| Formula | Symmetry | Functional | Result |
|---|---|---|---|
| PtCu2Zn3 | P-3m1 | r2SCAN meta-GGA | mean Bader effective charge Q_B of Pt -1.06 e; mean Bader effective charge Q_B of Cu -0.04 e; mean Bader effective charge Q_B of Zn 0.38 e |
| Pd3Cu2Sn | Cmmm | r2SCAN meta-GGA | N(E_F) with SOC 0.33 per eV per atom |
| La4RhPd3 | Pmm2 | r2SCAN meta-GGA | closest La–Rh contact distance 2.76 Å; distance between nearest palladium atoms 2.97 Å; closest La–Pd contact distance 3.05 Å |
| Pt3InGa2 | P21/m | r2SCAN meta-GGA | mean Bader effective charge Q_B of Pt -0.82 e; mean Bader effective charge Q_B of In 0.90 e; mean Bader effective charge Q_B of Ga 0.78 e |
| MgRh6GeAs3 | P-6m2 | r2SCAN meta-GGA | mean Bader effective charge Q_B of Mg 1.65 e; mean Bader effective charge Q_B of Rh -0.29 e; mean Bader effective charge Q_B of Ge 0.42 e; mean Bader effective charge Q_B of As -0.10 e |
| Sc2Ni7 | P63/mmc | r2SCAN meta-GGA | elastic shear modulus 76.1 GPa; Young modulus 199 GPa; Poisson's ratio (μ) 0.31; density ρ 7.24 g/cm^3; hydrostatic bulk modulus 170 GPa; universal anisotropy factor A_U 0.12 |
| C5H3NI2 | Fmm2 | r2SCAN+rVV10 shifted to the HSE06 gap | index of refraction for a-polarized light (589 nm) 1.72; refractive index along the b axis at 589 nm 2.26; refractive index n_c at 589 nm 2.07 |
| KPbMgCl6 | P-31c | r2SCAN+rVV10 | occupied Cl 3p band centre relative to the VBM -2.23 eV |